Relaxed structures from a DFT study of an O vacancy near the interface of HfSiO4 on Si(001)

They can include metastable forms and reference structures, such as a clean host or a free molecule. Learned potentials proposed many of the starting structures, and made any amorphous part.

A periodic cell (H4Hf19O87Si123), relaxed in r2SCAN:
233
Lattice="10.8885 0 0 0 10.8885 0 -1.2979 0.0441 32.6726" pbc="T T T"
O 3.643 6.759 0.127
O 9.165 1.482 0.194
O 1.178 3.967 0.194
Si 0.185 5.226 0.53
Si 4.8 5.641 0.459
Si 10.258 0.353 0.648
Si 7.331 8.764 0.632
Si 8.061 2.58 0.697
Si 2.569 7.861 0.688
Si 5.656 10.543 0.709
Si 2.239 2.879 0.82
Si 6.436 6.868 1.736
Si 9.309 4.2 1.822
Si 3.806 9.548 1.819
Si 9.143 9.594 1.905
Si 0.988 1.365 2.029
Si 6.562 1.359 2.036
Si 3.817 4.118 1.995
Si 1.096 6.749 2.078
Si 7.867 5.538 3.12
Si 5.112 8.155 3.241
Si 10.545 8.199 3.233
Si 2.438 10.875 3.233
Si 5.169 2.738 3.307
Si 10.574 2.817 3.32
Si 7.92 0.04 3.41
Si 2.478 5.437 3.425
Si 3.775 1.362 4.623
Si 6.567 4.147 4.576
Si 9.193 6.835 4.592
Si 1.071 9.533 4.601
Si 6.49 9.516 4.636
Si 9.268 1.436 4.703
Si 1.071 4.086 4.713
Si 3.824 6.846 4.702
Si 10.644 0.034 5.99
Si 2.436 2.706 6.023
Si 7.882 2.788 6.003
Si 5.211 5.469 5.993
Si 10.569 5.483 5.981
Si 2.424 8.199 6.006
Si 7.862 8.172 5.995
Si 5.139 10.894 5.985
Si 6.518 1.385 7.32
Si 3.826 4.095 7.325
Si 1.06 6.824 7.337
Si 9.255 9.549 7.315
Si 1.095 1.356 7.402
Si 9.248 4.12 7.379
Si 6.539 6.812 7.395
Si 3.792 9.549 7.377
Si 7.887 0.014 8.666
Si -0.277 2.739 8.728
Si 5.179 2.742 8.688
Si 2.446 5.456 8.667
Si -0.282 8.192 8.687
Si 5.16 8.179 8.732
Si 7.9 5.458 8.758
Si 2.454 10.897 8.761
Si 3.848 1.391 10.065
Si 9.224 1.359 10.053
Si 1.121 4.101 10.061
Si 6.523 4.078 10.088
Si 3.781 6.801 10.066
Si 9.274 6.843 10.075
Si 1.076 9.511 10.081
Si 6.557 9.545 10.068
Si 5.204 0.03 11.419
Si 7.862 2.687 11.442
Si 2.512 2.758 11.417
Si -0.236 5.479 11.402
Si 5.153 5.452 11.425
Si 7.912 8.182 11.447
Si -0.303 10.879 11.396
Si 2.434 8.149 11.452
Si 1.125 1.345 12.658
Si 9.268 4.094 12.681
Si 3.846 9.538 12.738
Si 3.854 4.099 12.85
Si 6.52 6.809 12.771
Si 9.263 9.544 12.83
Si 6.513 1.342 12.876
Si 1.091 6.792 12.853
Si -0.202 2.736 13.942
Si 2.45 10.884 14.044
Si 7.87 5.376 14.055
Si 5.202 8.227 14.137
Si 2.492 5.452 14.218
Si -0.289 8.162 14.202
Si 7.884 10.854 14.231
Si 5.174 2.724 14.268
Si 9.359 1.432 15.317
Si 1.083 4.012 15.433
Si 9.111 6.798 15.433
Si 3.685 1.347 15.518
Si 3.905 6.841 15.535
Si 1.187 9.519 15.486
Si 6.633 4.048 15.6
Si 6.554 9.473 15.681
Si -0.098 0.182 16.65
Si -0.467 5.289 16.586
Si 5.655 5.854 16.724
Si 8.399 2.954 16.811
Si 4.932 10.758 16.818
Si 2.049 2.425 16.904
Si 7.349 7.524 16.877
Si 2.82 8.453 16.865
O 9.398 4.193 17.27
O 0.929 1.265 17.423
O 0.375 6.201 17.637
O 3.915 9.595 17.551
H 9.983 10.337 17.652
O 5.393 0.802 18.088
O 8.235 2.021 18.108
H 5.265 5.534 18.12
O 2.436 2.968 18.376
O 2.306 8.021 18.364
O 7.656 7.522 18.487
Hf 0.637 7.143 19.303
O 3.18 0.605 19.619
Si 4.814 0.965 19.583
O 9.976 8.52 19.742
O -0.318 0.423 19.839
Hf 3.266 9.372 19.92
Hf 8.853 1.701 19.965
Hf 1.545 2.05 19.962
O 9.866 5.836 19.951
O -0.095 3.203 20.11
O 5.121 2.426 20.176
O 1.311 9.233 20.235
O 7.512 0.373 20.287
O 4.283 5.047 20.265
Hf 8.312 7.238 20.329
O 8.357 3.613 20.448
O 1.864 6.184 20.435
O 5.231 10.483 20.425
Si -0.198 9.814 20.488
O 4.083 7.701 20.576
Si 9.761 4.353 20.687
Si 3.4 6.239 20.946
Si 4.272 3.585 20.963
O 2.737 3.118 21.084
O 7.743 8.969 21.216
Si 6.675 10.293 21.408
O 7.144 6.16 21.61
O 1.375 0.949 21.879
O 3.144 9.753 22.033
O 9.326 1.586 22.137
O -0.544 9.849 22.065
O -0.844 4.673 22.253
O 9.394 7.299 22.308
O 4.985 3.841 22.429
O 5.829 9.13 22.432
O 3.461 6.275 22.539
Si 2.653 0.28 22.696
O 6.932 0.484 22.658
O 3.833 1.318 22.895
Hf 7.42 7.929 23.113
Hf 4.19 8.095 23.129
Si 8.013 1.588 23.177
Si 9.771 5.978 23.186
Hf -0.226 0.391 23.299
Hf 6.638 4.974 23.323
O 7.407 3.068 23.361
O 5.795 6.882 23.768
O 8.353 5.833 24.016
Hf 4.495 2.737 24.115
O 0.214 6.099 24.081
O 1.823 10.88 24.078
O 2.252 7.95 24.193
O 8.891 0.93 24.421
O 7.943 9.013 24.595
O 4.451 9.348 24.695
O 5.708 1.504 24.974
Si 1.4 6.753 24.958
O -0.279 10.048 24.972
O 5.573 4.331 25.14
O 2.956 3.074 25.277
O 2.435 5.643 25.533
Hf 1.541 9.428 25.6
Hf 8.83 10.099 25.912
O 0.752 7.679 26.121
Si 2.424 4.211 26.302
Si 4.633 9.387 26.26
Si 5.865 1.058 26.478
O 7.265 0.274 26.756
O 0.89 3.977 26.772
O 3.207 8.81 26.825
O 4.669 10.922 26.831
O 5.832 8.568 26.941
Hf 5.599 4.388 27.206
O 8.911 8.787 27.38
O 1.313 10.377 27.428
O 9.747 0.626 27.471
O 6.13 2.298 27.487
O 3.411 4.17 27.638
O 7.498 4.792 27.602
O 5.248 6.202 27.828
Si 5.663 7.67 28.312
Si 0.218 0.314 28.396
Hf 7.972 1.218 28.49
O 9.151 3.081 28.625
Hf 0.249 3.68 28.554
O 0.808 1.838 28.718
Hf 2.756 9.182 28.772
Si 8.438 4.584 28.862
O -1.076 5.471 28.934
Si 8.37 8.792 28.895
O 7.101 7.778 29.073
O 4.438 8.242 29.203
O 8.001 10.319 29.334
O 3.372 10.895 29.439
O 5.292 3.922 29.508
O 1.359 4.927 29.749
O 1.33 8.155 29.656
O 9.581 8.28 29.902
O 7.062 1.993 30.043
Hf 3.328 4.167 29.96
O 7.669 4.543 30.282
Hf -0.023 6.702 30.282
O 2.981 2.373 30.525
Si 6.498 3.414 30.502
Si 2.968 0.759 30.793
Hf -0.002 9.856 30.832
O 1.552 0.087 31.254
O 3.753 5.057 31.643
O -1.127 5.996 31.746
O 4.06 0.414 31.939
H 6.436 8.525 31.898
O 9.594 10.746 31.933
O 0.41 8.221 31.995
O 6.06 3.328 32.056
H 1.587 2.27 32.35

A periodic cell (H4Hf19O87Si123), relaxed in r2SCAN:
233
Lattice="10.8885 0 0 0 10.8885 0 -1.2979 0.0441 32.6726" pbc="T T T"
O 9.233 1.397 0.121
O 1.171 3.921 0.057
O 3.585 6.809 0.051
Si 0.222 5.21 0.45
Si 4.773 5.707 0.383
Si 8.098 2.475 0.621
Si 5.612 10.196 0.59
Si 10.35 0.321 0.668
Si 2.252 2.848 0.697
Si 2.525 7.914 0.682
Si 7.424 8.616 0.662
Si 9.317 4.15 1.733
Si 6.486 1.226 1.789
Si 6.42 6.805 1.758
Si 3.815 4.105 1.879
Si 3.798 9.473 1.91
Si 9.195 9.547 1.881
Si 1.033 1.387 2.03
Si 1.098 6.71 2.042
Si 5.175 2.667 3.15
Si 7.869 5.455 3.078
Si 10.557 8.149 3.218
Si 2.442 10.865 3.246
Si 10.576 2.818 3.283
Si 5.11 8.08 3.282
Si 7.859 10.885 3.286
Si 2.488 5.395 3.365
Si 6.549 4.063 4.499
Si 3.796 1.363 4.577
Si 9.223 1.4 4.604
Si 9.178 6.792 4.552
Si 1.064 9.501 4.58
Si 6.489 9.492 4.605
Si 1.069 4.078 4.679
Si 3.807 6.777 4.701
Si 10.603 0.01 5.927
Si 5.14 10.882 5.948
Si 2.436 2.691 5.981
Si 7.87 2.746 5.95
Si 5.208 5.397 5.952
Si 10.564 5.468 5.952
Si 7.856 8.143 5.959
Si 2.417 8.169 5.983
Si 1.069 1.337 7.338
Si 6.511 1.366 7.294
Si 3.813 4.068 7.306
Si 9.231 4.096 7.33
Si 1.042 6.814 7.317
Si 6.523 6.779 7.346
Si 3.784 9.536 7.337
Si 9.238 9.529 7.282
Si 2.436 5.449 8.638
Si 7.875 10.886 8.639
Si -0.291 2.725 8.682
Si 5.168 2.722 8.667
Si 7.887 5.44 8.719
Si -0.299 8.185 8.666
Si 5.149 8.161 8.688
Si 2.43 10.886 8.713
Si 3.822 1.38 10.034
Si 9.21 1.355 10.022
Si 1.1 4.098 10.021
Si 3.766 6.8 10.039
Si 9.249 6.835 10.047
Si 6.536 9.533 10.034
Si 6.505 4.074 10.062
Si 1.058 9.511 10.054
Si 5.183 0.022 11.386
Si 7.848 2.688 11.416
Si 2.492 2.768 11.382
Si -0.254 5.476 11.372
Si 5.139 5.458 11.402
Si 2.417 8.153 11.426
Si 7.886 8.178 11.421
Si -0.32 10.884 11.373
Si 1.101 1.37 12.628
Si 9.243 4.104 12.661
Si 3.826 9.544 12.717
Si 6.488 1.346 12.845
Si 3.829 4.112 12.825
Si 1.068 6.797 12.824
Si 6.493 6.819 12.762
Si 9.232 9.55 12.799
Si -0.229 2.75 13.927
Si 2.44 0.034 14.001
Si 7.856 5.395 14.043
Si 5.168 8.238 14.137
Si 5.157 2.742 14.239
Si 2.471 5.471 14.202
Si -0.319 8.171 14.165
Si 7.854 10.861 14.21
Si 9.322 1.446 15.299
Si 1.053 4.038 15.414
Si 9.091 6.821 15.431
Si 1.152 9.565 15.407
Si 3.669 1.376 15.499
Si 6.605 4.074 15.579
Si 3.859 6.868 15.552
Si 6.521 9.493 15.677
Si -0.122 0.199 16.618
Si -0.491 5.31 16.589
Si 5.63 5.878 16.718
Si 8.366 2.973 16.793
Si 2.741 8.527 16.821
Si 4.902 10.792 16.82
Si 2.019 2.45 16.876
Si 7.326 7.552 16.881
O 9.369 4.208 17.253
O 0.908 1.282 17.386
O 3.853 9.645 17.531
H 9.994 10.344 17.642
O 0.329 6.191 17.68
O 5.369 0.82 18.104
O 8.216 2.052 18.103
H 5.26 5.532 18.112
O 2.082 8.216 18.291
O 2.392 3.002 18.353
O 7.638 7.567 18.495
Hf 0.578 7.191 19.316
O 3.164 0.667 19.619
Si 4.797 1.024 19.599
O 9.92 8.594 19.797
O -0.303 0.473 19.856
Hf 3.2 9.438 19.868
Hf 8.857 1.752 19.953
Hf 1.525 2.124 19.958
O 9.805 5.913 20
O -0.107 3.293 20.131
O 4.16 7.764 20.116
O 5.098 2.489 20.188
O 7.533 0.42 20.306
O 4.326 5.095 20.254
O 1.282 9.243 20.343
O 1.934 6.29 20.351
Hf 8.236 7.323 20.361
O 8.33 3.661 20.452
Si -0.215 9.869 20.535
O 5.223 10.578 20.483
Si 9.72 4.417 20.712
Si 3.506 6.407 20.76
Si 4.25 3.651 20.979
O 2.709 3.201 21.07
O 7.613 9.026 21.28
Si 6.646 10.41 21.451
O 7.046 6.253 21.645
O 1.401 0.99 21.877
O 3.184 9.78 22.037
O 9.379 1.7 22.113
O -0.577 9.937 22.113
O 9.973 4.759 22.288
O 3.607 6.617 22.344
O 9.306 7.389 22.325
O 4.927 3.905 22.465
O 5.769 9.304 22.629
Si 2.698 0.328 22.672
O 6.954 0.622 22.657
O 3.873 1.381 22.843
Si 8.062 1.715 23.133
Si 9.66 6.064 23.202
Hf 7.395 8.054 23.212
Hf -0.146 0.463 23.325
Hf 6.559 5.073 23.312
Hf 4.185 8.243 23.319
O 7.387 3.163 23.371
O 5.766 7.02 23.903
O 8.254 5.944 24.042
O 1.905 0.058 24.077
O 2.08 8.061 24.079
Hf 4.553 2.715 24.153
O 0.035 6.245 24.166
O 8.955 1.042 24.36
O 7.989 9.211 24.609
Si 1.312 6.856 24.905
O 5.658 1.346 24.979
O 5.567 4.414 25.113
O 3.987 9.27 25.131
O -0.113 10.164 25.09
O 2.953 3.125 25.233
O 2.384 5.686 25.214
Hf 1.774 9.453 25.642
Hf 8.926 10.386 25.869
Si 2.443 4.362 26.151
O 0.93 7.745 26.204
Si 5.929 1.135 26.535
Si 4.443 9.355 26.694
O 0.981 4.193 26.847
O 7.471 0.74 26.869
O -0.984 1.067 27.008
O 5.426 8.138 27.099
O 5.116 10.752 27.052
Hf 5.61 4.463 27.16
O 5.645 2.528 27.27
O 3.507 4.595 27.374
O 8.89 9.107 27.372
O 2.973 9.367 27.398
O 7.467 4.946 27.66
O 1.667 0.893 27.849
Si 0.144 1.483 28.084
Si 5.659 7.593 28.636
Hf 8.316 1.122 28.712
O 9.259 3.29 28.72
Hf 0.387 4.044 28.673
O 5.042 6.088 28.654
Si 8.455 4.724 28.919
Si 8.376 8.859 28.875
O -1.068 5.659 29.029
O 7.254 7.67 28.974
O -0.662 0.589 29.329
O 3.868 0.72 29.262
Si 2.45 1.438 29.25
O 2.312 3.079 29.442
O 7.779 10.252 29.425
O 5.138 3.723 29.539
Hf 3.521 4.888 29.637
O 4.775 8.496 29.613
O 1.504 5.585 29.691
O -1.169 8.51 29.786
O 7.097 2.047 29.867
O 1.52 8.697 29.868
Hf 3.296 9.751 29.874
O 7.545 4.608 30.266
O 1.683 0.494 30.396
Si 6.445 3.392 30.436
Hf 0.114 6.985 30.367
Hf 0.125 10.096 30.634
O 3.828 5.234 31.542
O -1.007 6.085 31.719
O 3.766 10.124 31.735
H 6.504 8.326 31.933
O 6.075 3.21 31.994
O 0.379 8.417 32.024
O -1.003 10.764 32.055
H 1.616 2.203 32.233

A periodic cell (H4Hf19O87Si123), relaxed in r2SCAN:
233
Lattice="10.8885 0 0 0 10.8885 0 -1.2979 0.0441 32.6726" pbc="T T T"
O 9.244 1.42 0.138
O 1.202 3.925 0.056
O 3.587 6.8 0.055
Si 0.248 5.213 0.442
Si 4.808 5.739 0.409
Si 5.633 10.248 0.425
Si 8.103 2.49 0.632
Si 7.431 8.643 0.606
Si 10.346 0.337 0.69
Si 2.278 2.867 0.727
Si 2.547 7.909 0.71
Si 9.329 4.174 1.724
Si 6.482 1.228 1.764
Si 6.447 6.853 1.758
Si 3.843 9.522 1.827
Si 3.837 4.132 1.894
Si 9.184 9.558 1.876
Si 1.043 1.403 2.036
Si 1.101 6.715 2.049
Si 5.191 2.677 3.144
Si 7.886 5.484 3.073
Si 10.558 8.165 3.213
Si 2.471 10.875 3.216
Si 7.856 0.015 3.275
Si 10.583 2.84 3.281
Si 5.125 8.138 3.253
Si 2.502 5.417 3.374
Si 6.563 4.082 4.488
Si 3.806 1.377 4.569
Si 9.226 1.419 4.593
Si 9.188 6.811 4.555
Si 1.082 9.519 4.559
Si 6.496 9.52 4.608
Si 1.079 4.095 4.68
Si 3.823 6.822 4.68
Si 10.616 0.028 5.91
Si 7.879 2.766 5.945
Si 5.218 5.426 5.933
Si 5.146 0.016 5.951
Si 2.445 2.704 5.976
Si 10.575 5.486 5.954
Si 2.426 8.192 5.976
Si 7.863 8.163 5.957
Si 1.075 1.353 7.332
Si 6.518 1.389 7.293
Si 3.823 4.092 7.293
Si 9.239 4.112 7.329
Si 1.054 6.834 7.314
Si 6.53 6.796 7.341
Si 9.251 9.55 7.273
Si 3.789 9.556 7.337
Si 7.885 0.016 8.635
Si 2.444 5.465 8.634
Si 2.434 0.015 8.713
Si -0.284 2.739 8.68
Si 5.173 2.746 8.662
Si 7.893 5.457 8.716
Si -0.291 8.204 8.662
Si 5.154 8.177 8.686
Si 3.826 1.4 10.03
Si 9.216 1.371 10.023
Si 1.107 4.113 10.017
Si 3.772 6.816 10.039
Si 9.255 6.852 10.043
Si 6.543 9.549 10.028
Si 6.511 4.092 10.063
Si 1.064 9.528 10.056
Si 5.188 0.038 11.381
Si 7.852 2.703 11.417
Si 2.496 2.783 11.383
Si -0.249 5.49 11.369
Si 5.143 5.473 11.405
Si 2.422 8.168 11.428
Si 7.89 8.193 11.419
Si -0.315 10.898 11.376
Si 1.104 1.385 12.632
Si 9.249 4.12 12.662
Si 3.832 9.561 12.718
Si 6.49 1.359 12.846
Si 3.832 4.127 12.827
Si 1.071 6.809 12.824
Si 6.497 6.835 12.765
Si 9.233 9.563 12.801
Si -0.229 2.763 13.934
Si 2.445 0.049 14.005
Si 7.859 5.41 14.045
Si 5.171 8.252 14.142
Si 5.158 2.753 14.241
Si 2.473 5.483 14.206
Si -0.318 8.18 14.166
Si 7.852 10.871 14.213
Si 9.318 1.458 15.303
Si 1.056 4.049 15.421
Si 9.092 6.833 15.439
Si 1.154 9.573 15.404
Si 3.671 1.39 15.507
Si 6.608 4.085 15.579
Si 3.861 6.881 15.555
Si 6.523 9.504 15.688
Si -0.125 0.203 16.612
Si -0.491 5.318 16.595
Si 5.63 5.886 16.72
Si 8.363 2.982 16.804
Si 2.74 8.539 16.828
Si 4.902 10.803 16.828
Si 2.015 2.457 16.888
Si 7.326 7.557 16.897
O 9.368 4.217 17.256
O 0.906 1.283 17.373
O 3.851 9.655 17.531
H 9.991 10.345 17.634
O 0.324 6.195 17.691
O 5.363 0.83 18.115
O 8.205 2.07 18.118
H 5.256 5.528 18.11
O 2.073 8.227 18.291
O 2.373 3.002 18.37
O 7.632 7.562 18.512
Hf 0.579 7.195 19.325
O 3.154 0.668 19.623
Si 4.787 1.024 19.61
O 9.912 8.597 19.787
O -0.317 0.49 19.85
Hf 3.195 9.442 19.894
Hf 8.836 1.762 19.976
Hf 1.518 2.127 19.986
O 9.81 5.921 20.028
O 4.158 7.761 20.091
O 5.093 2.478 20.219
O -0.114 3.297 20.164
O 4.328 5.077 20.247
O 7.508 0.427 20.32
O 1.943 6.294 20.35
O 1.269 9.255 20.342
Hf 8.238 7.327 20.381
O 8.322 3.678 20.474
Si -0.231 9.88 20.518
O 5.204 10.567 20.486
Si 9.717 4.425 20.742
Si 3.521 6.402 20.744
Si 4.246 3.649 21.003
O 2.706 3.197 21.093
O 7.604 9.026 21.29
Si 6.624 10.397 21.458
O 7.036 6.268 21.668
O 1.402 0.979 21.892
O 9.333 1.708 22.128
O 3.17 9.774 22.059
O -0.62 9.946 22.082
O 9.966 4.77 22.317
O 3.648 6.599 22.325
O 9.288 7.398 22.367
O 4.918 3.909 22.488
O 5.744 9.28 22.626
Si 2.685 0.321 22.715
O 6.93 0.591 22.677
O 3.874 1.361 22.896
Si 8.025 1.698 23.151
Si 9.655 6.072 23.242
Hf 7.359 8.058 23.228
Hf -0.164 0.436 23.326
Hf 6.533 5.097 23.329
Hf 4.134 8.227 23.341
O 7.279 3.111 23.414
O 5.747 7.006 23.926
O 1.874 0.042 24.104
O 8.24 5.924 24.064
O 2.112 7.988 24.073
Hf 4.677 2.655 24.174
O 0.019 6.243 24.221
O 8.931 1.042 24.377
O 7.879 9.203 24.681
Si 1.327 6.845 24.935
O 5.693 1.234 25.035
O -0.208 10.056 24.954
O 5.633 4.408 25.172
O 3.998 9.265 25.171
O 3.091 3.1 25.274
O 2.348 5.629 25.282
Hf 1.76 9.485 25.75
Hf 8.915 10.371 25.828
Si 2.536 4.309 26.194
O 0.957 7.731 26.238
Si 5.946 1.072 26.601
Si 4.541 9.262 26.702
O 7.507 0.738 26.926
O 1.105 4.008 26.942
O -0.98 1.277 27.035
O 5.595 8.084 27.059
O 5.175 10.669 27.146
Hf 5.705 4.405 27.198
O 1.229 10.763 27.17
O 5.61 2.48 27.286
O 3.587 4.588 27.429
O 8.971 9.179 27.405
O 3.149 9.138 27.51
O 7.619 4.691 27.735
Si 0.33 0.935 27.919
Si 5.767 7.622 28.631
Hf 8.453 1.111 28.699
O 5.172 6.104 28.684
Hf 0.543 4.077 28.771
O 3.444 0.819 28.944
Si 8.453 8.891 28.9
O 9.549 3.209 28.955
Si 8.612 4.606 29.006
O -0.956 5.616 29.032
O 7.355 7.683 28.989
O -0.566 0.312 29.205
Si 2.138 1.601 29.407
O 7.851 10.274 29.471
O 5.204 3.746 29.558
O 1.583 5.676 29.602
O 4.867 8.551 29.576
O 2.263 3.221 29.705
Hf 3.649 4.986 29.657
Hf 3.319 9.785 29.66
O 7.177 2.074 29.785
O -1.107 8.486 29.814
O 1.601 8.742 29.913
O 7.667 4.567 30.331
Si 6.521 3.379 30.434
Hf 0.167 7.007 30.382
O 1.589 0.602 30.593
Hf 0.172 10.074 30.737
O 3.872 10.283 31.542
O 3.905 5.312 31.559
O -0.957 6.072 31.7
H 6.569 8.294 31.909
O 6.1 3.177 31.972
O 0.387 8.394 32.05
O -1.045 10.776 32.053
H 1.68 2.219 32.296

A periodic cell (H4Hf19O87Si123), relaxed in HSE06:
233
Lattice="10.8885 0 0 0 10.8885 0 -1.2979 0.0441 32.6726" pbc="T T T"
O 1.229 3.964 0.138
O 3.715 6.82 0.138
O 9.33 1.46 0.183
Si 0.262 5.251 0.464
Si 4.902 5.743 0.464
Si 7.278 8.95 0.514
Si 5.549 10.813 0.515
Si 10.397 0.337 0.722
Si 8.202 2.537 0.688
Si 2.615 7.91 0.664
Si 2.284 2.894 0.797
Si 6.49 7.019 1.702
Si 3.83 9.661 1.741
Si 9.367 4.252 1.765
Si 3.872 4.17 1.934
Si 9.125 9.637 1.871
Si 6.601 1.41 1.986
Si 1.128 6.787 2.034
Si 1.04 1.444 2.091
Si 7.912 5.617 3.054
Si 2.485 0.04 3.233
Si 10.548 8.229 3.182
Si 5.137 8.272 3.188
Si 5.216 2.801 3.261
Si 10.595 2.902 3.318
Si 7.915 0.075 3.378
Si 2.514 5.48 3.376
Si 6.596 4.227 4.521
Si 3.825 1.423 4.599
Si 3.844 6.924 4.636
Si 9.222 6.877 4.566
Si 1.076 9.579 4.552
Si 6.502 9.576 4.629
Si 9.268 1.496 4.659
Si 1.107 4.154 4.697
Si 10.648 0.086 5.94
Si 5.226 5.541 5.936
Si 5.161 0.067 5.976
Si 2.464 2.756 5.993
Si 7.891 2.853 5.962
Si 10.594 5.537 5.963
Si 2.43 8.249 5.96
Si 7.878 8.215 5.963
Si 6.535 1.453 7.296
Si 3.845 4.161 7.283
Si 9.261 4.169 7.347
Si 1.076 6.884 7.312
Si 3.794 9.601 7.34
Si 9.265 9.602 7.277
Si 1.103 1.404 7.356
Si 6.548 6.862 7.361
Si 7.896 0.066 8.633
Si 2.456 5.508 8.633
Si 2.451 0.055 8.725
Si -0.271 2.781 8.69
Si 5.185 2.803 8.658
Si 7.903 5.503 8.725
Si -0.277 8.246 8.657
Si 5.161 8.228 8.694
Si 3.845 1.444 10.024
Si 9.229 1.406 10.024
Si 1.125 4.148 10.019
Si 3.785 6.851 10.037
Si 9.273 6.892 10.04
Si 6.556 9.595 10.028
Si 6.526 4.128 10.065
Si 1.077 9.56 10.057
Si -0.308 0.034 11.372
Si 5.197 0.075 11.376
Si 7.86 2.728 11.415
Si 2.506 2.806 11.382
Si -0.24 5.519 11.36
Si 5.149 5.499 11.399
Si 2.431 8.193 11.425
Si 7.901 8.225 11.41
Si 1.118 1.395 12.627
Si 9.264 4.14 12.649
Si 6.509 6.856 12.747
Si 3.844 9.586 12.706
Si 6.498 1.38 12.842
Si 3.845 4.142 12.821
Si 1.082 6.825 12.815
Si 9.246 9.583 12.796
Si -0.216 2.776 13.915
Si 2.447 0.047 14.005
Si 7.857 5.414 14.022
Si 5.187 8.271 14.119
Si 5.159 2.761 14.238
Si 2.477 5.488 14.192
Si -0.308 8.19 14.153
Si 7.855 10.882 14.2
Si 9.328 1.463 15.273
Si 1.071 4.044 15.412
Si 9.092 6.833 15.402
Si 1.169 9.556 15.411
Si 3.671 1.389 15.501
Si 3.88 6.886 15.513
Si 6.621 4.082 15.565
Si 6.533 9.507 15.675
Si -0.495 5.313 16.548
Si -0.127 0.197 16.578
Si 5.637 5.888 16.686
Si 8.378 2.972 16.786
Si 2.773 8.509 16.83
Si 4.9 10.793 16.816
Si 2.012 2.44 16.89
Si 7.337 7.548 16.864
O 9.373 4.216 17.22
O 0.9 1.267 17.34
O 3.873 9.63 17.522
O 0.32 6.211 17.625
H 9.975 10.351 17.598
O 5.334 0.829 18.102
O 8.233 2.053 18.095
H 5.24 5.548 18.076
O 2.186 8.126 18.312
O 2.361 2.947 18.384
O 7.647 7.519 18.472
Hf 0.603 7.139 19.287
O 3.139 0.611 19.644
Si 4.77 0.97 19.604
O 9.944 8.515 19.754
O -0.331 0.409 19.85
Hf 3.217 9.377 19.922
Hf 8.823 1.689 19.957
Hf 1.524 2.06 20.004
O 9.834 5.831 19.972
O -0.132 3.194 20.14
O 5.077 2.405 20.25
O 7.483 0.352 20.268
O 4.296 5.016 20.323
O 1.883 6.167 20.341
Hf 8.27 7.23 20.331
O 1.28 9.197 20.307
O 4.074 7.688 20.392
O 5.19 10.475 20.42
O 8.328 3.599 20.463
Si -0.225 9.8 20.505
Si 9.724 4.346 20.705
Si 3.406 6.264 20.878
Si 4.239 3.57 21.049
O 2.7 3.118 21.121
O 7.679 8.949 21.22
Si 6.63 10.275 21.384
O 7.118 6.145 21.618
O 1.35 0.933 21.942
O 9.276 1.584 22.137
O 3.131 9.747 22.08
O -0.6 9.851 22.072
O 9.995 4.681 22.27
O 9.326 7.309 22.322
O 5.772 9.117 22.444
O 4.922 3.818 22.523
O 3.418 6.386 22.467
O 6.882 0.459 22.625
Si 2.627 0.269 22.764
O 3.797 1.309 22.991
Si 7.953 1.558 23.15
Hf 7.375 7.946 23.145
Si 9.708 5.988 23.191
Hf 4.149 8.116 23.198
Hf -0.258 0.365 23.318
Hf 6.59 4.982 23.323
O 7.255 2.985 23.405
O 5.765 6.846 23.759
O 8.305 5.823 24.027
O 0.135 6.15 24.09
O 1.791 10.829 24.137
Hf 4.651 2.612 24.235
O 2.201 7.959 24.291
O 8.834 0.9 24.381
O 7.846 9.05 24.639
O 4.506 9.121 24.869
Si 1.313 6.757 24.999
O -0.335 10.002 24.985
O 5.689 1.176 25.052
O 5.654 4.311 25.216
O 3.053 3.064 25.307
O 2.293 5.582 25.507
Hf 1.476 9.414 25.709
Hf 8.764 10.225 25.893
O 0.684 7.665 26.184
Si 2.493 4.195 26.314
Si 4.645 9.075 26.434
Si 5.868 0.947 26.62
O 7.415 0.597 26.992
O 1.085 3.844 27.049
O 3.114 8.893 26.996
O -1 0.822 27.06
O 5.543 7.892 27.063
O 5.066 10.507 27.053
O 5.513 2.338 27.318
Hf 5.674 4.27 27.268
O 8.702 8.986 27.454
O 1.334 10.529 27.516
O 3.55 4.368 27.555
O 7.61 4.512 27.742
Si 0.349 0.894 28.012
O 5.043 5.952 28.749
Si 5.507 7.507 28.665
Hf 8.446 0.929 28.753
O 9.521 2.942 28.894
Hf 0.64 3.527 28.873
Hf 2.81 9.555 28.931
Si 8.662 4.374 28.957
O -0.883 5.318 28.996
Si 8.273 8.72 28.986
O 7.044 7.667 29.175
O -0.547 0.292 29.347
O 3.713 0.43 29.259
O 4.394 8.423 29.392
O 5.298 3.607 29.593
O 1.297 8.374 29.58
O 7.871 10.143 29.619
Hf 3.63 4.688 29.804
O 1.596 5.229 29.764
O 9.606 8.225 29.834
O 7.205 1.901 29.873
O 2.48 2.699 30.072
Hf 0.116 6.711 30.223
O 7.775 4.39 30.319
Si 2.944 1.126 30.476
Si 6.606 3.248 30.474
O 1.743 10.853 30.596
Hf 0.011 9.797 30.714
O 3.966 5.213 31.649
O -1.01 6.018 31.69
H 6.439 8.634 31.82
O 3.783 0.899 31.878
O 6.174 3.151 32.02
O 0.496 8.227 31.95
O -0.993 10.645 32.14
H 1.585 2.194 32.342
